Simulation summary

rev-vdW-DF2//r2SCAN+rVV10 predicts that the reaction C2H3O2* + H2 → AcOH + H* at a full inhibitor layer of acetic acid (bound by AcOH + OH* → C2H3O2* + H2O; 3.4 per nm²) on amorphous WO3 with an OH density of 4.1 nm⁻², as a model of native W oxide (1.46 nm² supercell) (remark: r2SCAN+rVV10 missed its lab check on layers' densities and losses; one patch of a glass that a learned potential made; other bonds change too; the reference surface relaxed to a lower form) has an overall reaction energy, separated reactants to separated products of 0.79 eV. r2SCAN+rVV10 gives the reaction Ru(EtCp)2 → RuC14H17* + H* (Ru(EtCp)2 = bis(ethylcyclopentadienyl)ruthenium) at a full inhibitor layer of butanethiol (bound by BuSH → C4H9S* + H*; 0.7 per nm²) on dehydrated amorphous SiO2 with 1.4 free OH groups per nm² and strained, exposed Si atoms (1.45 nm² supercell) (remark: not checked against measurements; one patch of a glass that a learned potential made; the slab has a lower form) a reaction energy to the adsorbed products, relative to the separated reactants of 0.00 eV. rev-vdW-DF2//r2SCAN+rVV10 gives the reaction O-H* + MoF6 → O-MoF5* + HF on aminated m-HfO2(001) with 3.8 bridging NH2/nm² and 3.8 bridging OH/nm² (1.06 nm² supercell) (remark: not checked against measurements; the slab has a lower form) a reaction energy to the adsorbed products, relative to the separated reactants of -0.56 eV, an overall reaction energy, separated reactants to separated products of 0.05 eV and an energy cost of desorbing the volatile by-product of 0.60 eV. r2SCAN+rVV10 gives the reaction O-H* + MoF6 → O-MoF5* + HF (with that O pulled off the surface in the product's settled form) on (0001) facet of hexagonal La2O3 bearing 10.0 hydroxyl (OH) groups per square nanometer (1.20 nm² supercell) (remark: not checked against measurements; the slab has a lower form; the surface has many forms, and lower ones may exist) an overall reaction energy, separated reactants to separated products of -2.27 eV and a reaction energy from the separated reactants to the separated products, with the surface annealed of -2.38 eV. optB88-vdW//r2SCAN+rVV10 gives the reaction Si-H* + RuCp2 → Si-Ru(C5H5)* + CpH (with further changes of bonds; RuCp2 = bis(cyclopentadienyl)ruthenium) on Si(100)-(2×1), with one OH and one H on each dimer, and every OH on the same side of the row (1.18 nm² cell) (remark: not checked against measurements) a reaction energy from the separated reactants to the separated products, with the surface annealed of 0.34 eV. rev-vdW-DF2//r2SCAN+rVV10 gives the reaction RuCpEt(CO)2 → C9H9O2Ru* + H* (by C-H scission, on the surface's metal atoms; RuCpEt(CO)2 = dicarbonyl(cyclopentadienyl)(ethyl)ruthenium) on distorted cubic TaN(100), bare (1.54 nm² supercell) (remark: not checked against measurements; a structure isn't fully relaxed; its electronic state is in doubt; the ideal slab's distortion is peculiar to this cell) a reaction energy to the adsorbed products, relative to the separated reactants of -2.65 eV. r2SCAN+rVV10 gives the reaction MoCl5 → MoCl4* + Cl* at a full inhibitor layer of butanethiol (bound by BuSH → C4H9S* + ½ H2; 6.5 per nm²) on NiAl(110) (clean surface) (0.92 nm² supercell) (remark: not checked against measurements; a surface atom is drawn up, over an unknown barrier; the inhibitors move aside, over an unknown barrier) a reaction energy to the adsorbed products, relative to the separated reactants of 0.25 eV. rev-vdW-DF2//r2SCAN+rVV10 predicts that the reaction Cu(hfac)2 → C10HCuF12O4* + H* (by C-H scission; Cu(hfac)2 = bis(hexafluoroacetylacetonato)copper) on clean (0001) facet of Ru (1.57 nm² supercell) (remark: not checked against measurements) has a reaction energy to the adsorbed products, relative to the separated reactants of -4.54 eV. r2SCAN+rVV10 predicts that the reaction O-H* + Si(nPr)(OMe)3 → O-Si(nPr)(OMe)2* + MeOH (Si(nPr)(OMe)3 = trimethoxy(propyl)silane) on β-Si3N4(0001) surface terminated with 6.0 OH nm⁻² and 6.0 NH nm⁻² (1.50 nm² supercell) (remark: not checked against measurements; the slab has a lower form) has a reaction energy to the adsorbed products, relative to the separated reactants of -0.82 eV, an overall reaction energy, separated reactants to separated products of -0.72 eV and an energy cost of desorbing the volatile by-product of 0.11 eV. optB88-vdW//r2SCAN+rVV10 predicts that the reaction [C6H5S]* + MoCl5 → Cl* + [C6H5S]MoCl4* at a full inhibitor layer of benzenethiol (bound by PhSH → C6H5S* + ½ H2; 2.8 per nm²) on TiN(100) (clean surface) (1.78 nm² supercell) (remark: not checked against measurements) has an overall reaction energy, separated reactants to separated products of 0.35 eV. rev-vdW-DF2//r2SCAN+rVV10 predicts that the reaction [C6H6N]* + MoO2Cl2 → Cl* + [C6H6N]MoO2Cl at a full inhibitor layer of aniline (bound by aniline + OH* → C6H6N* + H2O; 3.6 per nm²), less one molecule per cell, on model of the native oxide film on cobalt, wurtzite CoO(0001) with bridging OH at a surface density of 5.7 nm⁻² (1.40 nm² supercell) (remark: not checked against measurements; other bonds change too; this method nearly closes the oxide's gap) has an overall reaction energy, separated reactants to separated products of -0.14 eV. HSE06-D3(BJ)//r2SCAN+rVV10 predicts that the reaction Ru(C5H5)(CO)2* + H2 → RuH(C5H5)(CO)2* + H* (with that H on an atom that held the fragment) on OH-terminated amorphous TiO2 (4.1 OH per nm²) carrying O-Ru(C5H5)(CO)2* formed via O-H* + RuCpEt(CO)2 → O-Ru(C5H5)(CO)2* + C2H6 (1.46 nm² supercell) (remark: not checked against measurements; a product has no bond to the surface, and might desorb; one patch of a glass that a learned potential made; other bonds change too) has a reaction energy to the adsorbed products, relative to the separated reactants of -0.74 eV. ωB97M-V//r2SCAN+rVV10 predicts that the reaction Si-H* + Hf(NEtMe)4 → Si-NEtMe* + HfH(NEtMe)3 (Hf(NEtMe)4 = tetrakis(ethylmethylamido)hafnium) on 4H-SiC(0001) with 1 ML of H (one atop each surface Si) (1.56 nm² supercell) (remark: not checked against measurements; on the hexagonally stacked one of this polytype's two terraces; the gaseous product is hardly bound there) has a reaction energy to the adsorbed products, relative to the separated reactants of 1.46 eV. HSE06-D3(BJ)//r2SCAN+rVV10 gives the reaction MoCl5 → MoCl4* + Cl* at a full inhibitor layer of butylphosphonic acid (bound by BuPO3H2 + OH* → PC4H10O3* + H2O; 3.4 per nm²) on amorphous MoO3 with 4.1 OH per nm² (a model of molybdenum's native oxide) (1.46 nm² cell) (remark: not checked against measurements; a product has no bond to the surface, and might desorb; a surface atom is drawn up, over an unknown barrier; its electronic state is in doubt; may be too low, as electrons probably enter the slab's coarsely sampled conduction band; one patch of a glass that a learned potential made) a reaction energy to the adsorbed products, relative to the separated reactants of -1.33 eV. optB88-vdW//r2SCAN+rVV10 predicts that the reaction [C6H6N]* + MoO2Cl2 → Cl* + [C6H6N]MoO2Cl at a full inhibitor layer of aniline (bound by aniline → C6H6N* + ½ H2; 3.5 per nm²) on W(110), with half a layer of O in threefold hollows (2×1) (1.70 nm² cell) (remark: not checked against measurements) has a reaction energy to the adsorbed products, relative to the separated reactants of 0.06 eV and an overall reaction energy, separated reactants to separated products of 0.84 eV. optB88-vdW//r2SCAN+rVV10 gives the reaction C8H11O2Si* + H* → C6H6 + C2H6O2Si* at a full inhibitor layer of trimethoxy(phenyl)silane (bound by SiPh(OMe)3 + H* → SiC8H11O2* + CH4O; 1.8 per nm²) on amorphous Al2O3 with 7.2 OH per nm² (1.11 nm² cell) (remark: r2SCAN+rVV10 missed its lab check on layers' densities and losses; one patch of a glass that a learned potential made; the gaseous product is hardly bound there; the slab has a lower form) a reaction energy excluding product desorption of 1.26 eV. rev-vdW-DF2//r2SCAN+rVV10 predicts that the reaction Ta(NtBu)(NMe2)3 → Ta(NtBu)(NMe2)2* + NMe2* (Ta(NtBu)(NMe2)3 = (tert-butylimido)tris(dimethylamido)tantalum) at a full inhibitor layer of butanethiol (bound by BuSH → C4H9S* + ½ H2; 6.1 per nm²), less one molecule per cell, on clean (111) facet of Cu (1.48 nm² supercell) (remark: not checked against measurements; a product has no bond to the surface, and might desorb; a surface atom is drawn up, over an unknown barrier; includes a rearrangement of the surface; the inhibitors move aside, over an unknown barrier) has a reaction energy to the adsorbed products, relative to the separated reactants of 1.31 eV. rev-vdW-DF2//r2SCAN+rVV10 gives the reaction C3H9Si* → CH3* + C2H6Si* at a full inhibitor layer of (diethylamino)trimethylsilane (bound by SiMe3(NEt2) → C4H10N* + SiC3H9*; 1.3 per nm²) on clean (110) facet of Mo (1.54 nm² supercell) (remark: r2SCAN+rVV10 missed its lab check on layers' densities and losses; the products may lie far above their lowest places) a reaction energy excluding product desorption of 0.04 eV. optB88-vdW//r2SCAN+rVV10 predicts that the reaction C5H4N* + H2 → pyridine + H* at a full inhibitor layer of pyridine (bound by pyridine → C5H4N* + H*; 3.8 per nm²) on bare TiSi2(001) in the C54 phase (1.57 nm² supercell) (remark: r2SCAN+rVV10 missed its lab check on layers' densities and losses; other bonds change too; the slab has a lower form) has a reaction energy to the adsorbed products, relative to the separated reactants of 0.50 eV, an overall reaction energy, separated reactants to separated products of 1.94 eV and an energy cost of desorbing the volatile by-product of 1.44 eV. optB88-vdW//r2SCAN+rVV10 predicts that the reaction N-H* + Ru(PhEt)(Et-chd) → N-Ru(PhEt)(Et-chd·H)* (Ru(PhEt)(Et-chd) = (1-ethyl-1,4-cyclohexadiene)(ethylbenzene)ruthenium) on amorphous Si2N2O surface terminated with 1.7 NH2, 3.4 OH and 3.4 NH groups per nm² (1.18 nm² supercell) (remark: not checked against measurements; its edge-sharing tetrahedra may be unusually reactive; one patch of a glass that a learned potential made; the slab has a lower form) has a reaction energy to the adsorbed products, relative to the separated reactants of 0.04 eV. ωB97M-V//r2SCAN+rVV10 gives the reaction Ge-H* + PH2(tBu) → Ge-PH(tBu)* + H2 (PH2(tBu) = (tert-butyl)phosphine) on Ge(100)-(2×1), with one H on each dimer atom (1.28 nm² cell) (remark: not checked against measurements) a reaction energy to the adsorbed products, relative to the separated reactants of -0.50 eV, an overall reaction energy, separated reactants to separated products of -0.45 eV and an energy cost of desorbing the volatile by-product of 0.05 eV. rev-vdW-DF2//r2SCAN+rVV10 gives the reaction HfCl4 → HfCl3* + Cl* at a full inhibitor layer of aniline (bound by aniline → C6H6N* + H*; 3.6 per nm²), less one molecule per cell, on pristine Si–Co–Si trilayer-terminated CoSi2(111) (1.10 nm² supercell) (remark: not checked against measurements) a reaction energy to the adsorbed products, relative to the separated reactants of -1.07 eV. optB88-vdW//r2SCAN+rVV10 gives the reaction [C4H9O3P]H* + Hf(NMe2)4 → [C4H9O3P]Hf(NMe2)3* + HNMe2 (Hf(NMe2)4 = tetrakis(dimethylamido)hafnium) at a full inhibitor layer of butylphosphonic acid (bound by BuPO3H2 → PC4H10O3* + ½ H2; 4.8 per nm²) on clean (111) facet of Pt (1.67 nm² supercell) (remark: not checked against measurements; a chelated product may be lower) a reaction energy to the adsorbed products, relative to the separated reactants of -2.86 eV and an overall reaction energy, separated reactants to separated products of -2.13 eV. rev-vdW-DF2//r2SCAN+rVV10 gives the reaction Ru(EtCp)2 → Ru(EtCp)* + EtCp* (Ru(EtCp)2 = bis(ethylcyclopentadienyl)ruthenium) on (0001) surface of cobalt with all fcc hollow sites occupied by hydrogen atoms (0.84 nm² supercell) (remark: not checked against measurements) a reaction energy to the adsorbed products, relative to the separated reactants of 0.69 eV.